First-principles data

Within r2SCAN-D4//ωB97X-D3(BJ), free-electron attachment to vapor-phase CuCl(CO) releasing one chlorine atom and leaving Cu(CO)⁻ as a loosely bound adduct of its fragments (remark: not checked against measurements; a ground state's spin is unsure) is found to have an Eth (thermochemical, 0 K) of 4.65 eV.

Within RPBE//rev-vdW-DF2, the reaction cyclo[C(CHC)CHCHCHCH]* → CHCHCHC(CH)CHC* on Ru(0001) precovered with 3.9 O per nm² (1.02 nm² of surface per periodic cell) (remark: the layer rearranges into a higher form than its reference, and a lower one may exist) is found to have an activation barrier relative to the adsorbed reactant of 1.18 eV and a reverse activation barrier from the adsorbed product of 0.47 eV.

Within PBE0-D3(BJ) on r2SCAN+rVV10 geometries, one HF molecule in P-doped silica glass (PSG, atomic P/Si = 1/8, Si₃₂P₄O₇₄ supercell) (remark: not checked against measurements; the glass is a bond-switching model) is found to have an energy of solution at the energetically preferred site (w.r.t. the free gas, negative means bound, median of 5 model cells) of -0.66 eV.

Within r2SCAN ΔSCF on r2SCAN+rVV10 geometries, a Hf atom (in C9H24HfN3; bonded to 3 N, and to 3 O of the surface) of the adsorbed product of the step Hf(NEtMe)4 → Hf(NEtMe)3* + NEtMe* on pristine (1̄11) facet of m-ZrO₂ (areal coverage of 0.75 per square nanometer) (remark: not checked against measurements; the product may have lower forms; less sure for a transition metal in a compound) is found to have a Hf 4f7/2 binding energy shift relative to Hf bonded to 4 N in gas-phase Hf(NEtMe)4 of 1.04 eV, an initial-state part of the Hf 4f7/2 shift (relative to Hf bonded to 4 N in gaseous Hf(NEtMe)4) of 1.94 eV and a final-state (screening) part of the Hf 4f7/2 shift (relative to Hf bonded to 4 N in gaseous Hf(NEtMe)4) of -0.90 eV.

Within HSE06, the tetragonal polymorph of Hf₀.₅Zr₀.₅O₂ (P42/nmc) with 3.12% of its cation sites taken by Lu and 3.12% by Ta (stress-free, Hf₁₅Zr₁₅LuTaO₆₄ SQS supercell, one configuration) (remark: not checked against measurements) is found to have a computed band gap (counting any defect levels) of 5.64 eV.

An interstitial C atom (Cᵢ) in germanium-I (total spin moment of 0 μB in the 0 charge state and 1 μB in the -1 charge state) was studied in HISS (remark: the spin is unsure; a lower electronic state was found; the carrier changes its orbital on the way; one vibration describes it poorly; from an extrapolated curve; such barriers missed their lab check, and real ones can be far lower), where its classical barrier for electron capture at charge state 0 (configuration-coordinate diagram) equals 0.32 eV and its classical barrier to hole trapping by the defect in charge state -1, from configuration-coordinate curves equals 0.20 eV.

Within HSE06, an O atom (bonded to 1 Ga at 1.84 Å and 2 In at 2.04 to 2.15 Å; 0.6 Å into the amorphous InGaZnO4 from the interface) in a stack of amorphous SiO₂ on an amorphous InGaZnO₄ substrate (structural model 2) (remark: one small model of the interface) is found to have a ground-state intrinsic atomic orbital charge q_IAO of O of -0.84 e.

The reaction In(dmae)3* + 3 H* (on O) → In vacancy holding 3 H + In(dmae)3(g) (dmae = 2-dimethylaminoethoxide) at a top In atom (originally bonded to 5 O) on bare bixbyite-type In₂O₃(111) (simulation cell with a 1.78 nm² cross-section parallel to the surface) was studied in HSE06-D3(BJ)//r2SCAN+rVV10 (remark: not checked against measurements; a state may be metastable; crowded by its periodic images; the last uptake includes an O atom's return to its site), where its desorption energy of the etching product equals 3.96 eV.

Within CCSD(T)//PBE0-D3(BJ), the gas-phase reaction AuMe(N2) → AuMe + N2 is found to have a bond dissociation energy at 298 K (as an enthalpy) of 48.9 kJ mol⁻¹.

Within r2SCAN ΔSCF on r2SCAN+rVV10 geometries, a C atom (bonded to 3 H and C; one of 2 alike) of intact adsorbed iPrOH on bare W(110) (coverage 0.88 per nm²) (remark: not checked against measurements) is found to have an initial-state part of the C 1s shift (relative to C bonded to 3 H and C in gaseous iPrOH, after adding the adsorbate-free surface's work function) of 1.42 eV.

Within transition-state theory on rev-vdW-DF2//r2SCAN+rVV10, bis(ethylcyclopentadienyl)ruthenium adsorbed on a full inhibitor layer of ethanol (bound by EtOH + OH* → C2H5O* + H2O; 5.9 per nm²), less one molecule per cell, on amorphous HfO2 with 6.7 OH per nm² (1.19 nm² cell) (remark: not checked against measurements; one patch of a glass that a learned potential made; with estimated vibrations) is found to have an Arrhenius activation energy for molecular desorption (250 °C) of 0.68 eV, a decadic logarithm of the molecular desorption rate constant in s⁻¹ at 150 °C of 10.2, a decadic logarithm of the molecular desorption rate constant in s⁻¹ at 250 °C of 11.7 and a decadic logarithm of the molecular desorption rate constant in s⁻¹ at 350 °C of 12.8.

Au on Si's site next to B on Si's site in diamond cubic Si [Fd-3m] (charge 0, spin 1, about C1 symmetry, nucleus: B with 3 Si at 2.05 to 2.06 Å and 1 Au at 2.27 Å, part of the defect and with the most spin) was studied in r2SCAN on HSE06 geometries (remark: the ground state is unsure; in a test radical the isotropic part was over 25% off the all-electron value), where its isotropic component of the boron-11 hyperfine interaction equals 22.4 MHz and its ¹¹B anisotropic hyperfine constant b (A∥ = a + 2b) equals 8.97 MHz.

An O atom (neighbours In at 2.03 Å (which has 4 O), In at 2.08 Å (4 O), In at 2.16 Å (6 O); 3.47 Å from the defect) at an O vacancy (charge +1; the missing O was bonded to 3 In and 1 Ga; nearest metals Ga at 1.7 Å, In at 2.2 Å, In at 2.5 Å, In at 2.9 Å and In at 3.4 Å) in amorphous In-Ga-Zn oxide (In:Ga:Zn = 3:1:1) was studied in LAK on r2SCAN geometries (remark: not checked against measurements; a learned potential made the glass; this form is never the stable one in HSE06), where its ¹⁷O Fermi contact term equals -54.0 MHz, its ¹⁷O hyperfine principal value (smallest in magnitude) equals -42.3 MHz, its ¹⁷O HFC tensor principal value of intermediate magnitude equals -42.5 MHz and its largest-magnitude principal value of the ¹⁷O hyperfine tensor equals -77.2 MHz.

Within PBEsol, polar orthorhombic ZrO₂ (space group 29) with cation-site Ba at 3.12% and compensating O vacancies on 1.56% of the O sublattice (single-domain (001) epitaxial film at -1% in-plane biaxial strain, single Zr₃₁BaO₆₃ SQS, 1 ∥ long axis, 3 ∥ polarization defined relative to the fluorite phase) (remark: not checked against measurements) is found to have an elastic constant C44 of 81 GPa, an elastic constant C55 of 83 GPa and an elastic constant C66 of 116 GPa.

An O atom (bonded to 4 In; 3.26 Å from the defect) at an O vacancy holding one H (charge +1; as H on metal; the missing O was bonded to 2 In, 1 Ga and 1 Zn; nearest metals Ga at 2.0 Å, In at 2.3 Å, In at 2.5 Å, Zn at 2.5 Å and In at 3.4 Å) in non-crystalline In–Ga–Zn oxide with [In]:[Ga]:[Zn] = 5:1:3 was studied in r2SCAN (remark: such values missed their lab check; a learned potential made the glass; the sign means little, as η is near 1), where its nuclear quadrupole coupling constant C_Q of ¹⁷O equals -1.74 MHz and its electric field gradient asymmetry parameter equals 0.95.

dissociation of adsorbed SiHI into SiH* and I* on Si-terminated C54 TiSi₂(111) was studied in RPBE//rev-vdW-DF2 (remark: not checked against measurements), where its surface reaction energy ΔE, each adsorbate in its own cell equals 0.08 eV.

Mo replacing Al (Mo_Al) in ordered Sc₀.₁₂₅Al₀.₈₇₅N [#8] (ordered-alloy cell, site 2a, N coordination number 4, mean distance to these N atoms 1.91 Å, with elemental reference states as the atomic chemical potentials) was studied in HSE06 (remark: a hybrid suits this metal reservoir poorly; not checked against measurements), where its formation energy for EF in the middle of the band gap equals 3.89 eV, its lowest-formation-energy charge state at midgap equals 1 e, its E_f(q = +3, EF = E_VBM) equals -1.76 eV, its E_f(q = +2, EF = E_VBM) equals -0.66 eV, its E_f(q = +1, EF = E_VBM) equals 1.21 eV and its E_f(q = 0, EF = E_VBM) equals 4.70 eV.

the gas-phase dissociative electron attachment e⁻ + BH2Br → BHBr⁻ + H was studied in PBE0-D3(BJ)//ωB97X-D3(BJ) (remark: not checked against measurements), where its Eth (thermochemical, 0 K) equals 3.53 eV.

C on Al's site next to C on O's site in alpha-Al2O3 [R-3c] (charge -3, C1 symmetry, local vibrational mode: the only one, mainly a stretch of C-C) was studied in r2SCAN, where its mode kinetic energy fraction on one of the two defect C atoms equals 0.52, its E_kin(atom)/E_kin(mode) for the other of the two C atoms in the defect equals 0.48 and its vibration angle from the c-axis for one of the two defect C atoms equals 52 °.

Within r2SCAN, a free-standing (001) slab, 1.17 nm thick, of moly disilicide [#139] (9-atomic-layer slab, Si-terminated on both sides, unrelaxed spacing of 1.29 Å to the subsurface Mo layer, ordered F adlayer of 9.7 atoms/nm² on the top surface) (remark: not checked against measurements) is found to have an energy of adsorption per fluorine atom from 1/2 F₂, negative when bound, neglecting zero-point vibrations of -4.54 eV.

[Hg(NH₃)(H₂O)₅]2+ (solvent: water) (octahedral structure, 2S + 1 = 1) was studied in ωB97M-V/SMD//B3LYP-D4 with 12 explicit outer waters, where its sum of IAO charges on the outer-shell water molecules equals 0.50 e.

Within LAK on r2SCAN geometries, an O vacancy (charge +1; the missing O was bonded to 3 In and 1 Zn; nearest metals In at 1.9 Å, Zn at 2.2 Å, In at 2.5 Å, In at 2.8 Å and In at 2.9 Å) in amorphous InGaZnO4 of low density (5.53 g/cm³) (remark: not checked against measurements; a learned potential made the glass; this form is never the stable one in HSE06) is found to have an rms EPR linewidth ΔB_rms (whole pattern, In, Ga and H hyperfine structure) of 244.7 mT, a standard deviation of the full EPR spectrum due to In, Ga and H hyperfine splittings excluding the largest-contributing nucleus of 26.5 mT and a normalized participation ratio of the spin density (~170-atom cell) of 0.055.

β-Ga₂O₃(010) prehydroxylated to 5.8 terminal and 5.8 bridging OH per nm² and then covered with 0.7 adsorbed HCl per nm² (simulation cell with a 1.37 nm² cross-section parallel to the surface) was studied in RPBE//r2SCAN+rVV10, where its vacuum potential energy step change from the unmodified surface, relative to the deep-slab potential equals 0.27 eV.

The etch reaction MgCl2(s) + HCOOH(g) → MgCl(HCOO)(g) + HCl(g) of bulk MgCl2 [R-3m] was studied in r2SCAN+rVV10, where its overall reaction energy per removed atom equals 2.47 eV.